## CsCuPTeSe$_{2}$ (P2$_{1}$/c, #14)
r²SCAN results
bulk modulus: 17 GPa

## Pt$_{2}$TiO$_{6}$ (P2$_{1}$2$_{1}$2, #18)
r2SCAN+U, quasi-harmonic to first order results
mean linear thermal expansion at 300 K by r2SCAN+U: 5.0 10⁻⁶/K
mean linear thermal expansion from 300 to 1000 K by r2SCAN+U: 6.5 10⁻⁶/K
mean Grüneisen parameter at 300 K by r2SCAN+U: 1.20
thermal pressure coefficient at 300 K by r2SCAN+U: 3.33 MPa/K